formula, symmetry, case, method, result
TiSi, "Pnma, no. 62", "suspended 1.02 nm diameter [010]-oriented nanowire, wire stoichiometry Ti10Si10, 20 atoms in the 1D unit cell", r²SCAN, "broken-bond fraction of the ideal bulk-truncated structure (bulk bonds ≤ 3.08 Å) 25 %; undercoordinated atom fraction (as cut, before relaxation) 70 %"
Pt2Al3, "P-3m1, no. 164", "suspended 0.76 nm diameter [2-1-10]-oriented nanowire, wire stoichiometry Al7Pt5, 12 atoms in the 1D unit cell", r²SCAN, "broken-bond fraction of the ideal bulk-truncated structure (bulk bonds ≤ 3.09 Å) 33 %; undercoordinated atom fraction (as cut, before relaxation) 83 %"
OsAl, "Pm-3m, no. 221", "suspended 0.81 nm diameter [111]-oriented nanowire, wire stoichiometry Al10Os10, 20 atoms in the 1D unit cell", r²SCAN, "broken-bond fraction of the ideal bulk-truncated structure (bulk bonds ≤ 3.12 Å) 31 %; undercoordinated atom fraction (as cut, before relaxation) 80 %"
Pd2Al3, "P-3m1, no. 164", "suspended 0.44 nm diameter [10-10]-oriented nanowire, wire stoichiometry Al4Pd3, 7 atoms in the 1D unit cell", r²SCAN, "broken-bond fraction of the ideal bulk-truncated structure (bulk bonds ≤ 3.08 Å) 57 %; undercoordinated atom fraction (as cut, before relaxation) 100 %"